Q: What does r2SCAN+rVV10 give for the etch step (*O)2SiCl2 + HCl(g) → (*O)SiCl3 + *OH (HCl breaking the Si-O back bond; once the site has reacted with 1 HCl) on α-cristobalite SiO2(101) with 4.9 single silanols per nm² (1.63 nm² cell)?
A: The Si-Cl distance at the transition state (a bond that the reaction forms) is 2.48 Å, the O-H distance at the transition state (a bond that the reaction forms) is 1.07 Å, the chlorine–hydrogen separation in the transition state for the bond that breaks is 1.71 Å and the silicon–oxygen separation in the transition state for the bond that breaks is 1.78 Å.

Task: estimate the HISS result for the oxygen interstitial (O_i) in the vicinity of the bixbyite In2O3(001)–amorphous Al2O3 interface (0.0 Å into the amorphous Al2O3 from interface 2, bonded to 2 Al + 1 O at charge +2, bonded to 4 In at charge -2) (remark: one site in one model; a metastable level in HSE06; the same calculation in HSE06 missed its lab check).
Answer: thermodynamic charge transition level ε(+1/0) above the valence-band maximum of bixbyite In2O3 1.41 eV

Task: estimate the r2SCAN+rVV10 result for N(SiH3)3/bare Ni(111) (molecularly adsorbed at 1.20 per nm²) (remark: at best metastable, as a reacted form is lower in r2SCAN+rVV10).
Answer: Q_Bader(adsorbate), net 0.13 e, work function shift upon adsorption -0.63 eV and absolute value of the Hirshfeld magnetic moment on the adsorbate 0.09 Bohr magnetons

Task: estimate the DFT-PBEsol result for Ca/Mo co-doped orthorhombic Pbcn HfO2 with 3.12% Ca and 3.12% Mo on the cation sites (fully relaxed, single Hf30CaMoO64 SQS) (remark: not checked against measurements).
Answer: smallest pseudocubic lattice constant 4.908 Å, intermediate pseudocubic lattice parameter 5.204 Å and longest pseudocubic lattice constant 5.722 Å